First-principles data

crystal; case; functional; remark; result
reaction Ni(cyclo[CCHCHCHCH])* → Ni* + cyclo[CCHCHCHCH]* on Ni/Si-terminated NiSi(010) (axes b < a < c); -; optB88-vdW//rev-vdW-DF2; this method puts whole depositions too far uphill; reaction energy relative to isolated adsorbed species, without coadsorbate interactions -0.14 eV
Si(001)-2×1 slab with Ge as its top layer and no other adsorbates; "reaction SiHCl* → SiH* + Cl* (decomposition of an adsorbed fragment; the group's Cl moves to a surface Ge atom that is two bonds from its site) bridging the two atoms of one dimer (Ge and Ge), 2.36 nm² cell"; r2SCAN+rVV10; "not checked against measurements; other bonds change too"; ΔE_rxn (product minus reactant energy) 0.55 eV